Simulation summary

Experimentally, Bi2Se3 (tetradymite type, R-3m) has a band gap of 0.28 eV. Within r2SCAN+rVV10, Bi2Se3 in P21/m is found to have a computed Eg^dir (with SOC) of 0.50 eV.
CaNi2TeO6 in R3 was studied in r2SCAN+U, where its highest lattice vibrational frequency equals 711 cm-1, its highest zone-centre LO frequency equals 709 cm-1, its mean phonon frequency equals 367 cm-1, its Debye temperature ΘD based on the mean phonon frequency ⟨ω⟩ equals 704 K, its maximum phonon gap width Δω_max equals 44 cm-1 and its vibrational zero-point energy equals 68.3 meV/atom.